Computed values

PBEsol+DMFT at 600 K with a fixed double counting, paramagnetic run on VPd2Cu in Pmmm, double counting: fixed, bands: pbesol, kelvin: 600 finished: paramagnetic DMFT band gap = 0.0 eV, mass renormalisation factor within DMFT = 2.00, electronic specific heat coefficient γ per formula unit from dynamical mean-field theory = 22.2 mJ/(mol K²), largest long-lived local moment along one axis in paramagnetic DMFT = 1.31 μB, largest DMFT instantaneous local moment m_inst along the spin quantisation axis = 2.29 μB
r²SCAN+U run on wurtzite MnO in P63mc, (10-10) surface finished: IP = 4.11 eV
PBEsol run on YPt4In in F-43m, compare: mixture finished: V_PBEsol = 17.87 Å³ per atom, formation energy calculated with the PBEsol functional = -0.803 eV per atom
r²SCAN+DMFT at 600 K with a fixed double counting, paramagnetic run on FeB3 in P2_1/m finished: paramagnetic DMFT band gap = 0.0 eV, largest DMFT instantaneous local moment m_inst along the spin quantisation axis = 1.66 μB, largest long-lived local moment along one axis in paramagnetic DMFT = 0.32 μB
r2SCAN run on Cr3Mn3In2 in P4mm (remark: the magnetic order is undecided) finished: total magnetic moment per atom = 0.06 μB/atom
r²SCAN+U+rVV10 run on Cs3MnCl5 in I4/mcm finished: bulk elastic modulus = 16 GPa
r²SCAN+rVV10 run on LaMg2MnGaP4 in P21/m finished: volume per atom = 22.6 Å³ per atom
r2SCAN run on Sn7Ge3 in P1 finished: volume per atom = 31.3 Å³ per atom